At the DFT-r2SCAN level, a Ga atom (bonded to 4 O at 1.83 to 1.90 Å) in InGaZnO4 (amorphous, quench rate = 270 K/ps) (quenched sample no. 5, free of defects) (remark: such values missed their lab check; a learned potential made the glass) shows a ⁷¹Ga quadrupole coupling C_Q (eQV_zz/h) of 21.4 MHz and a η (EFG) of 0.86.
At the DFT-r2SCAN level, a Ga atom (bonded to 4 O; to 5 O without the defect; 2.11 Å from the defect) at an O vacancy holding one H (charge +1; as H on metal; the missing O was bonded to 3 Ga; nearest metals Ga at 1.7 Å, Ga at 1.9 Å, Ga at 2.1 Å, Ga at 3.3 Å and Ga at 3.4 Å) in amorphous Ga2O3 (remark: such values missed their lab check; a learned potential made the glass) shows a ⁷¹Ga quadrupole coupling C_Q (eQV_zz/h) of -27.5 MHz and a η (EFG) of 0.44.
According to LAK on r2SCAN geometries, a Ga atom (bonded to 4 O at 1.85 to 1.87 Å) in amorphous In-Ga-Zn oxide (In:Ga:Zn = 2:2:1) (defect-free, quenched sample 6) (remark: such values missed their lab check; a learned potential made the glass) has a ⁷¹Ga quadrupole coupling C_Q (eQV_zz/h) of 17.2 MHz.
At the r2SCAN with semicore states level, a Ga atom (bonded to 4 O at 1.83 to 1.88 Å) in amorphous 1:3:2 indium-gallium-zinc oxide (quenched sample no. 2, free of defects) (remark: such values missed their lab check; a learned potential made the glass) shows a ⁷¹Ga quadrupole coupling C_Q (eQV_zz/h) of -14.7 MHz.
According to LAK on r2SCAN geometries, a Ga atom (bonded to 5 O at 1.89 to 2.05 Å) in In-Ga-O in the amorphous phase (In:Ga at. ratio 1:5) (quenched sample no. 1, free of defects) (remark: such values missed their lab check; a learned potential made the glass) has a ⁷¹Ga quadrupole coupling C_Q (eQV_zz/h) of 15.4 MHz.
At the HSE06 on r2SCAN geometries level, a Ga atom (bonded to 4 O; 3.69 Å from the defect) at an O vacancy (charge +2; the missing O was bonded to 3 Ga; nearest metals Ga at 1.8 Å, Ga at 2.1 Å, Ga at 2.3 Å, In at 2.8 Å and Ga at 3.3 Å) in amorphous 1:4:1 indium-gallium-zinc oxide (remark: such values missed their lab check; a learned potential made the glass; includes a lasting rearrangement of the glass; the sign means little, as η is near 1) shows a ⁷¹Ga quadrupole coupling C_Q (eQV_zz/h) of 11.7 MHz.
According to LAK on r2SCAN geometries, a Ga atom (bonded to 6 O; 3.74 Å from the defect) at an O vacancy holding one H (charge -1; as H on metal; the missing O was bonded to 3 In and 1 Ga; nearest metals Ga at 1.7 Å, In at 1.8 Å, In at 2.5 Å, Ga at 3.6 Å and Ga at 3.7 Å) in amorphous In-Ga oxide (In:Ga = 1:1) (remark: such values missed their lab check; a learned potential made the glass; metals trap two of the electrons, and in HSE06 such forms are almost never as stable as charge +1) has a ⁷¹Ga quadrupole coupling C_Q (eQV_zz/h) of -14.7 MHz.
According to HSE06 on r2SCAN geometries, a Ga atom (bonded to 5 O at 1.86 to 2.04 Å) in In-Ga-O in the amorphous phase (In:Ga at. ratio 3:1) (quenched sample no. 1, free of defects) (remark: such values missed their lab check; a learned potential made the glass) has a ⁷¹Ga quadrupole coupling C_Q (eQV_zz/h) of 10.6 MHz.
At the DFT-r2SCAN level, a Ga atom (bonded to 5 O; to 4 O without the defect; 3.80 Å from the defect) at interstitial H (charge -1; as H on metal; nearest metals Ga at 1.7 Å, Ga at 1.8 Å, Ga at 3.2 Å, Ga at 3.3 Å and Ga at 3.6 Å) in Ga-Zn-O in the amorphous phase (Ga:Zn at. ratio 2:1) (remark: such values missed their lab check; a learned potential made the glass; usually not the lowest form at this charge; includes a lasting rearrangement of the glass) shows a ⁷¹Ga quadrupole coupling C_Q (eQV_zz/h) of 23.2 MHz and a η (EFG) of 0.65.
According to HSE06 on r2SCAN geometries, a Ga atom (neighbours O at 1.83, 1.87 and 1.88 Å; H at 1.54 Å; nearest metal In at 3.22 Å; 1.54 Å from the defect) at interstitial H (charge -1; as H on metal; nearest metals Ga at 1.5 Å, Ga at 2.6 Å, Ga at 2.9 Å, In at 2.9 Å and In at 3.3 Å) in amorphous In-Ga oxide (In:Ga = 2:1) (remark: such values missed their lab check; a learned potential made the glass; usually not the lowest form at this charge; includes a lasting rearrangement of the glass; the sign means little, as η is near 1) has a ⁷¹Ga quadrupole coupling C_Q (eQV_zz/h) of -23.1 MHz and a η (EFG) of 0.90.